A N-on-Ga antisite in wurtzite gallium mononitride [P63mc] (charge +1, C3v symmetry, local vibrational mode: the highest of 5, 2-fold degenerate) was studied in DFT (r2SCAN) (remark: may lie within the host's longitudinal optical band), where its fraction of the mode's kinetic energy localized on the defect's N atom equals 0.44, its squared amplitude of the normalized mass-weighted eigenvector on one N atom at a distance of 1.48 Å from the defect N equals 0.11, its squared amplitude of the normalized mass-weighted eigenvector on one N atom at a distance of 1.49 Å from the defect N equals 0.11, its squared amplitude of the normalized mass-weighted eigenvector on one N atom at a distance of 1.51 Å from the defect N equals 0.09 and its fractional contribution to the mode kinetic energy from a N atom in the neighbourhood of the defect equals 0.06.

Within rev-vdW-DF2, the reaction Rh(acac)(cod)* → Rh(cyclo[CH2CH2CHCHCH2CHCHCH])(acac)* + H* on Rh(111) precovered with 10.2 H per nm² (1.57 nm² cell, acac: acetylacetonate, cod: 1,5-cyclooctadiene) is found to have a transition-state C–H bond length for the bond being broken of 1.62 Å, a magnitude of the imaginary frequency at the transition state in the rigid-slab approximation of 794 cm^-1, a net charge on the adsorbate at the saddle point (Bader partitioning) of -0.33 e and a ΔZPE‡ (forward) of -0.19 eV.

iPrOH adsorbed on AlN(0001), with NH2 on three in four of the top Al atoms and NH3 on the rest (intact molecule, surface coverage 1.00 nm^-2) was studied in ωB97M-V//r2SCAN+rVV10 (remark: not checked against measurements; the slab has an unscreened polarization field), where its adsorption energy E_ads (negative = exothermic) equals -0.51 eV.

Within optB88-vdW//rev-vdW-DF2, Al(CH3)I adsorbed on Al/Sc-terminated Al3Sc(111) (remark: the same calculation in rev-vdW-DF2 missed its lab check) is found to have an energy of formation from Al(s), CH4(g), HI(g) and H2(g) of -1.91 eV.

the gas-phase reaction ZrF(OMe)3 → Zr(OMe)3 + F was studied in a collision-limit estimate on ωB97M-V//PBE0-D3(BJ) (remark: not checked against measurements), where its upper-bound log10 k(p→∞) at 200 °C, with k in s⁻¹ equals -53.5, its upper-bound log10 k(p→∞) at 300 °C, with k in s⁻¹ equals -41.0 and its upper-bound log10 k(p→∞) at 400 °C, with k in s⁻¹ equals -32.3.

cleavage of fluorine from surface-bound SiFI, with SiI and F both staying adsorbed, on NbSi2(10-12) terminated by silicon was studied in harmonic transition-state theory on optB88-vdW//rev-vdW-DF2 (remark: the same calculation in rev-vdW-DF2 missed its lab check on barriers; the surface itself rearranges), where its log10 of the rate constant of the forward reaction in s⁻¹ at 200 °C equals 8.4, its log10 of the rate constant of the forward reaction in s⁻¹ at 300 °C equals 9.1 and its log10 of the rate constant of the forward reaction in s⁻¹ at 400 °C equals 9.6.

Within DFT (LDA), wurtzite-type GaN with magnesium substituted on 16.7% and silicon on 16.7% of the cation sites (σ = 0, monodomain, single SQS configuration, Ga32Mg8Si8N48) (remark: not checked against measurements) is found to have a piezoelectric coefficient e33 of 0.97 C/m², a piezoelectric coefficient e31 of -0.49 C/m², a piezoelectric coefficient e15 of -0.33 C/m² and an effective e31 of a clamped film of -0.76 C/m².

A Ga atom (bonded to 5 O; 2.52 Å from the defect) at interstitial H (charge +1; as a hydroxyl; nearest metals Ga at 2.4 Å, Ga at 2.5 Å, In at 2.5 Å, In at 2.6 Å and Ga at 3.1 Å) in amorphous In-Ga oxide (In:Ga = 1:1) was studied in HSE06 on r2SCAN geometries (remark: such values missed their lab check; a learned potential made the glass), where its ⁷¹Ga NMR quadrupolar coupling parameter C_Q equals 21.1 MHz.

Within DFT (r2SCAN), hexagonal close-packed Ru(10-10) with one S adsorbate per cell (terminated with the top layer 0.78 Å above the second layer, surface cell area 92 Å²) is found to have a d(Ru–S), mean over bonds between added atoms and substrate of 2.39 Å.

an adlayer of NH2 on Mo/Si-terminated tetragonal MoSi2(110) (1.25 nm² cell) was studied in optB88-vdW//rev-vdW-DF2 (remark: not checked against measurements; the surface itself rearranges), where its average formation energy per adsorbed species at 11.2 per square nanometre, relative to NH3 and H2 in the gas phase equals -0.40 eV, its average formation energy per adsorbed species at 12.8 per square nanometre, relative to NH3 and H2 in the gas phase equals -0.31 eV and its average formation energy per adsorbed species at 14.4 per square nanometre, relative to NH3 and H2 in the gas phase equals -0.08 eV.

Within r2SCAN+rVV10, Al adatom on free-standing 1H-WSe2 monolayer with a WSe_6 vacancy, one W removed with all six nearest Se (initial adsorption site, periodic layer of 74 atoms per supercell) is found to have a highest occupied molecular orbital (HOMO) energy with respect to the vacuum on the atom's side of the sheet of -5.31 eV and a lowest unoccupied level relative to vacuum on the atom side of -5.22 eV.

Within r2SCAN+rVV10, Ru(EtCp)2 adsorbed on amorphous Si3N4 with 4.3 NH2 and 4.3 NH per nm² (intact molecule, surface coverage 0.86 nm^-2) (remark: not checked against measurements; one small patch, and a learned potential made the glass; the surface is metastable, as it has a lower form) is found to have an adsorption energy E_ads (negative = exothermic) of -0.92 eV.

A gain peak (mostly the symmetric C-H stretch of CH3 bonded to Ge) in the infrared difference spectrum (after less before, reacting groups only, field normal to the surface, 20 cm-1 line width) of the step SiH3CH3(g) → SiH3* + CH3* (at neighbouring atoms of two dimers in one row (bare Ge and bare Ge)) on otherwise H-covered Si(001)-2×1 (2.4 nm² cell) was studied in r2SCAN+rVV10 (remark: not checked against measurements; this method's intensities are noisy on Si and Ge, and weak ones by twofold or more; the product may have lower forms), where its IR intensity gain per cell, expressed as a single line of equal peak height equals 2.1 km/mol.

the reaction CH2FCHF(g) + e⁻ → CH2FCH⁻(g, weakly bound fragment complex) + F(g) (parent molecule: 1,2-difluoroethyl radical) was studied in B2GP-PLYP-D3(BJ)//ωB97X-D3(BJ) (remark: not checked against measurements), where its minimum energy thermochemically required for the reaction at 0 K equals 3.12 eV.

an isolated slab with 5 metal-atom layers built from bulk ferroelectric Pca21 ZrO2 in the (111) orientation (clean slab at -3% equibiaxial strain, polar axis along [001], surfaces named for the initial (as-cut) polarization direction) was studied in r2SCAN+rVV10 (remark: not checked against measurements; the film left that phase as it relaxed, and what it became depends on the search), where its (E_slab − N·E_bulk)/(2A), with E_bulk at the same strain as the slab equals 1.212 J m⁻², its energy difference ΔE relative to the undeformed monoclinic (P21/c) bulk crystal equals 440.0 meV per cation and its E_vac at the face with positive polarisation charge referenced to E_vac at the face with negative polarisation charge equals 0.00 eV.

Within HSE06 ΔSCF on r2SCAN+rVV10 geometries, an N atom (bonded to 2 C and Si; accepting an H bond from O) of intact adsorbed SiMe2(NMe2)2 on Al2O3 (amorphous, 7.2 surface OH per nm²) (coverage 0.90 × 10¹⁴ cm⁻²) (remark: not checked against measurements; one small patch, and a learned potential made the glass; the surface is metastable, as it has a lower form) is found to have a N 1s core-electron binding energy shift (ΔCEBE) from N with 2 C and one Si as bonded neighbors in an isolated Me2Si(NMe2)2 molecule of 0.98 eV.

Within r2SCAN-D4/SMD//B3LYP-D4, HCl-induced splitting of Al(OH)2(H2O)-OAl(OH)2(H2O) (Al2O3 model cluster) at its Al–O bond under aqueous conditions (with 3 extra waters treated explicitly, 1 mol L⁻¹ preassembled etchant, metal first coordinates the incoming group) (remark: this method missed its lab check; the metal has fewer neighbors than in many solids, so may react far more easily than its film; the metal may hold too few waters; ωB97M-V's barriers on metals are below measured ones; forms with a further bridge, which can be much lower, were left out) is found to have a Gibbs free energy of activation ΔG‡ at 25 °C for the greatest climb from the reactants or any previously reached minimum of 58.2 kJ/mol and a log10 of the per-bond transition state theory rate in s⁻¹ at 25 °C with 1 M preformed etchant complex of 2.6.

Within RPBE on r2SCAN+rVV10 geometries, one Pt atom on free-standing monolayer 1H-MoS2 with one Mo vacancy (remark: not checked against measurements; a trap on the path costs more to leave; leaving the opening costs more) is found to have an energy barrier for passing through the monolayer from the landing site of 0.00 eV.

Within optB88-vdW//rev-vdW-DF2, AlF2* → AlF* + F* on Ir(111) (remark: the same calculation in rev-vdW-DF2 missed its lab check) is found to have an ETS − EIS, with the adsorbed reactant as initial state of 1.29 eV.

gaseous PH3 (name: phosphine) was studied in ωB97M-V//ωB97X-D3(BJ), where its energy change of the cation on relaxation from the neutral geometry equals -0.69 eV.

An Al monovacancy in Al3 Os2 [I4/mmm] (4-fold Wyckoff position with 4mm site symmetry) was studied in RPBE + dilute-defect thermodynamics with r2SCAN vibrations (remark: the same calculation in r2SCAN missed its lab check on diffusion in compounds; uses lower magnetic states in which it wasn't relaxed), where its lg cd at thermal equilibrium, 400 °C, stoichiometric material, cd per lattice site equals -15.5, its base-10 logarithm of the equilibrium number of defects per lattice site at 400 °C in off-stoichiometric material with 0.2 at.% excess aluminum equals -18.7 and its base-10 logarithm of the equilibrium number of defects per lattice site at 400 °C in off-stoichiometric material with 0.2 at.% excess osmium equals -12.4.

Within LC-ωPBE-D3(BJ)/SMD//B3LYP-D4, aqueous-phase Si–N bond scission by F⁻/NH4⁺ in the SiN_x model cluster Si(NH2)2F-NHSiH3 (associative route in 1 M pre-associated etchant with 3 extra explicit solvent waters) (remark: this method missed its lab check) is found to have a ΔGPC relative to isolated reactants (T = 25 °C) of -61.1 kJ/mol.

An O atom (of a hydroxyl; neighbours In at 2.24 Å (which has 5 O), In at 2.28 Å (6 O), In at 2.40 Å (5 O); H at 0.973 Å; 0.97 Å from the defect) at interstitial H (charge -1; as a hydroxyl; nearest metals Zn at 2.4 Å, Zn at 2.6 Å, In at 2.8 Å, In at 2.8 Å and In at 2.9 Å) in amorphous InGaZnO4 was studied in LAK on r2SCAN geometries (remark: such values missed their lab check; a learned potential made the glass; it may ionize in a larger cell; metals trap two of the electrons, and in HSE06 such forms are almost never as stable as charge +1), where its ¹⁷O QCC (C_Q) equals -6.47 MHz and its quadrupolar asymmetry parameter ηQ equals 0.33.

the alpha-PbO2-type polymorph of TiO2 with 4 scandium and 4 tantalum co-substituted for titanium in every 8 formula units (stress-free, lowest-energy arrangement identified) was studied in DFT-PBEsol (remark: the same calculation in r2SCAN+rVV10 missed its lab check; these methods wrongly put other TiO2 phases below rutile; the α-PbO2-type cell's phonons weren't tested), where its total energy with respect to the rutile phase equals -49.2 meV per formula unit.